[DFT (r2SCAN)] BaAuO2 in #194: Ba 5d contribution to N(E_F) in states per eV per Ba atom = 0.16, Au 5d contribution to N(E_F) in states per eV per Au atom = 1.22, O 2p contribution to N(E_F) in states per eV per O atom = 1.19
[r2SCAN+rVV10] Th3P4-type Nd3Se4: Re(ε) at 633 nm = 5.3, ε″(633 nm) = 2.8
[DFT (r2SCAN)] YMgAgIn in F-43m: nearest-neighbour bond length d(Mg–Ag) = 3.08 angstrom, nearest-neighbour bond length d(Y–Ag) = 3.08 angstrom, nearest-neighbour bond length d(Y–In) = 3.08 angstrom
[DFT (r2SCAN)] Ba3GeTe4 in #31: E_g (r2SCAN, no SOC) = 1.91 eV